Calculated properties

1. amorphous SiO2 with 4.1 OH per nm², reacted BF3 (split into BF2 (on O) and F (on Si)), coverage 0.69 per nm²: r²SCAN on r²SCAN+rVV10 geometries (remark: one small patch, and a learned potential made the glass; the surface is metastable, as it has a lower form; other products may be lower) vacuum-level shift upon adsorption (vs. the adsorbate-free surface) -0.06 eV
2. clean α-Al2O3(0001) surface, intact adsorbed SiCl4, coverage 0.73 per nm²: r²SCAN on r²SCAN+rVV10 geometries (remark: at best metastable, as a reacted form is lower) vacuum-level shift upon adsorption (vs. the adsorbate-free surface) -0.37 eV
3. Si(100)-(2×1):H with H–Si–Si–H dimers, intact adsorbed ZrCl4, coverage 0.85 per nm²: r²SCAN on r²SCAN+rVV10 geometries vacuum-level shift upon adsorption (vs. the adsorbate-free surface) 0.40 eV
4. pristine (-111) facet of m-HfO2, intact adsorbed ZnEt2, coverage 0.76 per nm²: r²SCAN on r²SCAN+rVV10 geometries vacuum-level shift upon adsorption (vs. the adsorbate-free surface) -0.28 eV